First-principles data

fluorinated bixbyite Y2O3(111) slab with 3.1 bridge-site F atoms per nm² of surface, O atom (in ClMoO2; bonded to Mo) of reacted MoO2Cl2 (split into ClMoO2 (on O and Y) and Cl (on Y)), surface coverage 0.52 nm⁻² by r2SCAN on r2SCAN+rVV10 geometries (remark: other products may be lower) => Bader charge of O (ground state) -0.80 e
Si0.5Ge0.5(100)-(2×1), with one H on each dimer atom, etch step (*GeH)(*Si)2Si(OH) + H2O(g) + H2O(g) → (*Si)2Si(OH)2 + *GeH2 + H2O(g) (H2O breaking the Si-Ge dimer bond, with a second H2O as the proton's relay), at the Si that starts bonded to O at 1.66, Si at 2.35, Si at 2.36 and Ge at 2.47 Å, whose 2.47 Å bond breaks, 1.22 nm² cell by RPBE//r2SCAN+rVV10 (remark: r2SCAN+rVV10 missed its lab check on barriers; one random arrangement of the alloy; the saddle may be that of another motion) => activation barrier (from the adsorbed state) 1.40 eV, transition-state energy (relative to the separated reactants) 1.04 eV, reverse barrier (from the adsorbed products) 1.35 eV
a Ge dangling bond (backed by three Ge) near the interface of GeO2 on Ge(001), 0.9 Å into the Ge from interface 1, total charge 0, reaction: Ge-F + H2O → Ge-OH + HF by r2SCAN meta-GGA (remark: one path at one site in one model; not checked against measurements) => reaction energy (final less initial state) 0.22 eV
TaN in Fm-3m, free-standing 0.66 nm thick (100) film, 3 atomic layers, 300 K, current along [011] by r2SCAN meta-GGA (remark: not checked against measurements) => ballistic conductance per width (Fermi level shifted by -0.2 eV) 12.9 G₀/nm, ballistic conductance per width (Fermi level shifted by -0.1 eV) 14.4 G₀/nm, ballistic conductance per width (Fermi level shifted by +0.1 eV) 14.6 G₀/nm, ballistic conductance per width (Fermi level shifted by +0.2 eV) 13.9 G₀/nm